First-principles data

Within a learned potential, on a structure that it relaxed and DFT didn't, AlWO₄ [C2/m] (partner: Ni(111)) is found to have a ML force field W_adh for the interface with Ni(111) (MLFF-optimised structure, not re-optimised by DFT) of 1.03 J m⁻², a wetting ratio with Ni(111) from a machine-learned potential (structure relaxed with that potential, not with DFT) of 0.22 and a ML-potential excess energy per unit area of the interface with Ni(111) (relaxed with the same potential only, not with DFT) of 2.51 J m⁻².